DFT results

- CuPt-ordered InAs0.5Sb0.5, +2.4% shear strain between [1-100] and [11-20]: GGA-PBE energy relative to the unstrained cell 1.186 meV/atom, shear stress 0.506 GPa
- indium gallium oxide (InGaO3) (No. 161), +1.6% uniaxial strain along [11-20]: r²SCAN energy relative to the unstrained cell 2.135 meV/atom, uniaxial stress, positive in tension 3.924 GPa
- 4H-SiC (P63mc), +3% biaxial strain in the (0001) plane, other dimensions held: MEAM (force field) energy relative to the unstrained cell 35.94 meV/atom, mean in-plane stress, positive in tension 17.53 GPa
- Sb2GeO5 (No. 36), +0.75% shear strain between [100] and [001]: GGA-PBEsol energy relative to the unstrained cell 0.026 meV/atom, shear stress 0.099 GPa
- W2MoGeSi5 (Cm), +3% biaxial strain in the (100) plane: MACE-MPA-0 (machine-learned potential) energy relative to the unstrained cell 41.16 meV/atom, mean in-plane stress, positive in tension 14.83 GPa
- orthorhombic perovskite barium zirconium trisulfide, +1% biaxial strain in the (100) plane: PET-OMAD-S (machine-learned potential) energy relative to the unstrained cell 1.223 meV/atom, mean in-plane stress, positive in tension 0.807 GPa
- SnCsBrI2 perovskite (No. 123), +0.75% biaxial strain in the (001) plane: PET-OMAD-S (machine-learned potential) energy relative to the unstrained cell 0.675 meV/atom, mean in-plane stress, positive in tension 0.325 GPa
- ordered Mg0.375Zn0.625O (No. 6), +0.75% shear strain between [001] and [010]: PET-OMat-S (machine-learned potential) energy relative to the unstrained cell 0.105 meV/atom, shear stress 0.350 GPa
- wurtzite BeO (P63mc), +3% uniaxial strain along [11-20], other dimensions held: MACE-MPA-0 (machine-learned potential) energy relative to the unstrained cell 6.999 meV/atom, uniaxial stress, positive in tension 10.24 GPa
- molybdenum iron cobalt boride (Mo4FeCoB4) (No. 83), +2% biaxial strain in the (110) plane: MACE-MPA-0 (machine-learned potential) energy relative to the unstrained cell 13.76 meV/atom, mean in-plane stress, positive in tension 10.30 GPa
- ordered Ge0.75Si0.25 (No. 186), -2.4% biaxial strain in the (0001) plane: GFN1-xTB (tight binding) energy relative to the unstrained cell 13.85 meV/atom, mean in-plane stress, positive in tension -4.051 GPa
- intermetallic Co9Ag2Cu (No. 6), +3% shear strain between [100] and [010]: PET-OMat-S (machine-learned potential) energy relative to the unstrained cell 2.162 meV/atom, shear stress 1.900 GPa
- magnesium cadmium zinc oxide (MgCdZnO3) (No. 8), +1.5% biaxial strain in the (001) plane: GGA-PBE energy relative to the unstrained cell 2.399 meV/atom, mean in-plane stress, positive in tension 1.969 GPa
- Ti5Ge3 (P63/mcm), -1% biaxial strain in the (0001) plane: MACE-MPA-0 (machine-learned potential) energy relative to the unstrained cell 3.491 meV/atom, mean in-plane stress, positive in tension -3.469 GPa
- niobium molybdenum selenide (Nb3MoSe8) (No. 25), +3% biaxial strain in the (010) plane: GGA-PBE (remark: doubtful: it includes the strain energy of another functional's geometry) energy relative to the unstrained cell 11.58 meV/atom
- ordered Hf0.5Zr0.5N (No. 123), +0.8% biaxial strain in the (001) plane: MACE-MPA-0 (machine-learned potential) energy relative to the unstrained cell 2.529 meV/atom, mean in-plane stress, positive in tension 4.158 GPa
- Hg2Cd2SeTe3 (No. 8), +3.38% shear strain between [100] and [010]: Stillinger-Weber (force field) energy relative to the unstrained cell 2.028 meV/atom, shear stress 0.594 GPa
- Nb5C2N3 (No. 71), +2.4% biaxial strain in the (001) plane, other dimensions held: PET-OMAD-S (machine-learned potential) energy relative to the unstrained cell 24.52 meV/atom, mean in-plane stress, positive in tension 14.28 GPa
- In2GeSiO7 (No. 8), -1.5% biaxial strain in the (100) plane: GGA-PBE energy relative to the unstrained cell 3.539 meV/atom, mean in-plane stress, positive in tension -2.941 GPa
- intermetallic CoNiAl (No. 156), -2.25% biaxial strain in the (10-10) plane: GGA-PBEsol (remark: doubtful) energy relative to the unstrained cell 11.20 meV/atom
- ordered W0.5Mo0.5N (No. 194), +3% uniaxial strain along [1-100], other dimensions held: DFT-LDA (remark: doubtful) energy relative to the unstrained cell 17.41 meV/atom
- WMo (Cmmm), +4.5% biaxial strain in the (010) plane, other dimensions held: EAM (force field) energy relative to the unstrained cell 122.2 meV/atom, mean in-plane stress, positive in tension 24.95 GPa
- intermetallic Mo3Fe3Sn2 (No. 38), -2.4% uniaxial strain along [001]: MACE-MPA-0 (machine-learned potential) energy relative to the unstrained cell 1.807 meV/atom, uniaxial stress, positive in tension -1.319 GPa
- scandium niobium hydride (ScNbH2) (No. 47), +0.8% uniaxial strain along [100]: MACE-MPA-0 (machine-learned potential) energy relative to the unstrained cell 0.271 meV/atom, uniaxial stress, positive in tension 0.934 GPa